First-principles data

two-atom system of uncharged Rb and In in free space, lowest-energy electronic solution found, vs. two non-interacting atoms; scalar-relativistic MP2 (remark: not checked against measurements); V(r = 2.6 Å) 0.679 eV; V(r = 2.8 Å) 0.217 eV; V(r = 3 Å) -0.121 eV
two-atom system of uncharged Ag and Te in free space, lowest-energy electronic solution found, vs. two non-interacting atoms; scalar-relativistic LDA (remark: not checked against measurements); V(r = 1.4 Å) 43.75 eV; V(r = 1.5 Å) 27.11 eV; V(r = 1.6 Å) 16.34 eV; V(r = 1.8 Å) 4.721 eV; V(r = 2 Å) -0.202 eV; V(r = 2.2 Å) -2.144 eV
an isolated pair of neutral Tl and Pb atoms, lowest electronic state found, relative to the separate atoms; scalar-relativistic CCSD(T) (remark: not checked against measurements; lacks spin-orbit coupling, which matters here); V(r = 2 Å) 5.055 eV; V(r = 2.2 Å) 1.405 eV; V(r = 2.4 Å) -0.544 eV; V(r = 2.6 Å) -1.406 eV
two-atom system of uncharged S and Xe in free space, lowest-energy electronic solution found, vs. two non-interacting atoms; scalar-relativistic ωB97M-V (remark: not checked against measurements); V(r = 1.2 Å) 78.33 eV; V(r = 1.3 Å) 52.86 eV; V(r = 1.4 Å) 35.11 eV; V(r = 1.5 Å) 22.98 eV; V(r = 1.6 Å) 14.82 eV; V(r = 1.8 Å) 5.854 eV
two-atom system of uncharged Ne and Ru in free space, lowest-energy electronic solution found, vs. two non-interacting atoms; scalar-relativistic LDA (remark: not checked against measurements); V(r = 1.1 Å) 42.17 eV; V(r = 1.2 Å) 26.69 eV; V(r = 1.3 Å) 16.87 eV; V(r = 1.4 Å) 10.73 eV; V(r = 1.5 Å) 6.727 eV; V(r = 1.6 Å) 4.239 eV
two-atom system of uncharged B and Sr in free space, lowest-energy electronic solution found, vs. two non-interacting atoms; scalar-relativistic CCSD(T) (remark: not checked against measurements); V(r = 0.4 Å) 828.3 eV; V(r = 0.45 Å) 602.3 eV; V(r = 0.5 Å) 448.8 eV; V(r = 0.6 Å) 266.7 eV; V(r = 0.7 Å) 168.6 eV; V(r = 0.8 Å) 108.3 eV
two-atom system of uncharged K and Y in free space, lowest-energy electronic solution found, vs. two non-interacting atoms; scalar-relativistic r2SCAN (remark: not checked against measurements); V(r = 0.6 Å) 786.3 eV; V(r = 0.7 Å) 493.6 eV; V(r = 0.8 Å) 319.7 eV; V(r = 0.9 Å) 209.1 eV; V(r = 1 Å) 138.6 eV; V(r = 1.1 Å) 94.66 eV
two-atom system of uncharged Ar and Co in free space, lowest-energy electronic solution found, vs. two non-interacting atoms; scalar-relativistic MP2 (remark: not checked against measurements); V(r = 1.2 Å) 26.14 eV; V(r = 1.8 Å) 2.350 eV; V(r = 2 Å) 1.063 eV; V(r = 2.2 Å) 0.422 eV; V(r = 2.6 Å) 0.132 eV; V(r = 2.8 Å) 0.075 eV